| Formula | Space group | Case | Method | Remark | Result |
|---|---|---|---|---|---|
| gallium monophosphide | F4̄3m | interstitial Ni at the core of the pure-edge Lomer dislocation with P core atoms, Burgers vector 1/2⟨110⟩, line along ⟨110⟩, glide plane (001), core structure: 5/7 ring, one defect per 15.4 Å of line | DFT-r2SCAN | the crystal between the cell's cores is strongly sheared | nearest-neighbor distance of Ni at the dislocation core, charge state 0 2.23 Å; Löwdin charge on Ni at the dislocation core in charge state 0 0.54 e; core-centre distance of the minimum-energy site, charge 0 3.3 Å; Voronoi excess volume, before segregation, of its most favourable core site at charge 0 12.5 % |
| carborundum | P6₃mc | Ni on the Si sublattice at the C-terminated core of the Frank partial dislocation of vacancy character, 4H polytype, Burgers vector 1/4[0001], line along ⟨11-20⟩, fault plane (0001), lowest core structure found, one defect per 12.3 Å of line | DFT-r2SCAN | - | d_min(Ni–X) in bulk, X = any neighboring atom, charge state -1 1.97 Å; Lowdin charge of Ni, bulk defect in charge state -1 1.12 e; Hirshfeld-projected atomic moment of nickel in the bulk for defect charge -1 1.58 Bohr magnetons |